Calculated properties

Task: estimate the r2SCAN shifted to the HSE06 gap result for rubidium dimolybdate in Ama2.
Answer: n∞ 1.87, high-frequency dielectric constant ε∞ 3.48, n(589 nm) 1.91, Δn (long-wavelength limit) 0.050, double refraction for 589 nm light 0.055 and Abbe number Vd 28

Task: estimate the r2SCAN+rVV10 shifted to the HSE06 gap result for Na2UPu2Se6 in C2/m.
Answer: n∞ 2.52, high-frequency dielectric constant ε∞ 6.36, n(589 nm) 3.25, Δn (long-wavelength limit) 0.482, double refraction for 589 nm light 1.522 and photon energy at which the direct absorption coefficient reaches 1 μm⁻¹ 1.86 eV

Task: estimate the r2SCAN shifted to the HSE06 gap+SOC result for LaBiAl2O6 in Imm2.
Answer: n∞ 2.19, high-frequency dielectric constant ε∞ 4.80, n(589 nm) 2.26, Δn (long-wavelength limit) 0.042, double refraction for 589 nm light 0.049 and Abbe number Vd 26

Task: estimate the r2SCAN shifted to the HSE06 gap result for Ba(AsF6)(BF4) in Pnma.
Answer: n∞ 1.38, high-frequency dielectric constant ε∞ 1.90, n(589 nm) 1.38, Δn (long-wavelength limit) 0.002, double refraction for 589 nm light 0.002 and Abbe number Vd 110

Q: What does r2SCAN+U shifted to the HSE06 gap give for Ag2UBr6 in R-3?
A: The n∞ is 1.99, the high-frequency dielectric constant ε∞ is 3.94, the n(589 nm) is 2.06, the Δn (long-wavelength limit) is 0.044, the double refraction for 589 nm light is 0.056 and the Abbe number Vd is 14.

Q: What does r2SCAN shifted to the HSE06 gap give for cubic lutetium(III) oxide?
A: The n∞ is 1.93, the high-frequency dielectric constant ε∞ is 3.73, the n(589 nm) is 1.96, the Abbe number Vd is 48, the photon energy at which the direct absorption coefficient reaches 1 μm⁻¹ is 5.39 eV and the calculated offset of the absorption onset above the band gap is 0.03 eV.
In experiments on it, the refractive index is 1.927 (C, at 589 nm) and the electronic permittivity is 4.

Q: What does r2SCAN shifted to the HSE06 gap give for high-temperature LiTa3O8 in Pmma?
A: The n∞ is 2.11, the high-frequency dielectric constant ε∞ is 4.46, the n(589 nm) is 2.17, the Δn (long-wavelength limit) is 0.164, the double refraction for 589 nm light is 0.194 and the Abbe number Vd is 25.

Q: What does r2SCAN shifted to the HSE06 gap give for SrHgRuO5 in P63/m?
A: The n∞ is 2.24, the high-frequency dielectric constant ε∞ is 5.02, the n(589 nm) is 2.39, the Δn (long-wavelength limit) is 0.069, the double refraction for 589 nm light is 0.142 and the photon energy at which the direct absorption coefficient reaches 1 μm⁻¹ is 2.51 eV.

Q: What does r2SCAN+rVV10 shifted to the HSE06 gap give for RbHfSe3 in C2/m?
A: The n∞ is 2.61, the high-frequency dielectric constant ε∞ is 6.81, the n(589 nm) is 2.56, the Δn (long-wavelength limit) is 0.413, the double refraction for 589 nm light is 0.680 and the photon energy at which the direct absorption coefficient reaches 1 μm⁻¹ is 1.20 eV.

Task: estimate the r2SCAN+rVV10 shifted to the HSE06 gap result for Na2CdPaSe4 in P2/m.
Answer: n∞ 2.34, high-frequency dielectric constant ε∞ 5.48, n(589 nm) 2.48, Δn (long-wavelength limit) 0.140, double refraction for 589 nm light 0.192 and photon energy at which the direct absorption coefficient reaches 1 μm⁻¹ 2.25 eV

Task: estimate the r2SCAN shifted to the HSE06 gap result for Gd2UO6 in Immm.
Answer: n∞ 2.30, high-frequency dielectric constant ε∞ 5.27, n(589 nm) 2.39, Δn (long-wavelength limit) 0.047, double refraction for 589 nm light 0.051 and Abbe number Vd 17

Q: What does r2SCAN shifted to the HSE06 gap give for K3GaH6 in Cmc21?
A: The n∞ is 1.64, the high-frequency dielectric constant ε∞ is 2.70, the n(589 nm) is 1.68, the Δn (long-wavelength limit) is 0.004, the double refraction for 589 nm light is 0.006 and the Abbe number Vd is 23.